First-principles data

Q: What does DFT-PBEsol give for TaNb$_{3}$Co$_{4}$P$_{4}$ (space group No. 6)?
A: The volume is 12.4 Å3/atom.

Task: estimate the hybrid DFT (HSE06) result for SnSi$_{2}$ (space group No. 53).
Answer: near-Fermi-level density of states (DOS, window half-width ≈ 0.4 eV) 0.074 states/eV per atom

Q: What does PET-OMat-S (machine-learned potential) give for KYZnCl6 (space group P312)?
A: The volume is 30.3 Å3/atom.

Q: What does DFT-PBEsol give for Hf2TaGe6 (space group C222)?
A: The near-Fermi-level density of states (DOS, window half-width ≈ 0.2 eV) is 0.284 states/eV per atom.

Task: estimate the rVV10 result for Sn$_{3}$Te$_{4}$ (space group No. 166).
Answer: ΔH$_{f}$ -0.18 eV/atom

Task: estimate the HISS result for vanadium monoselenide (VSe) (space group No. 194) (+2.4% biaxial strain parallel to (10-10)) (remark: not the ground state).
Answer: net spin moment 1.50 Bohr magnetons per atom

Q: What does DFT (r2SCAN) give for Mo2IrAg2Pt3 (space group Pmm2)?
A: The B$_{0}$ is 244 GPa.

Task: estimate the r2SCAN-L result for UPd2Al3 (space group No. 191) (remark: not the ground state).
Answer: ΔH$_{f}$ -0.74 eV/atom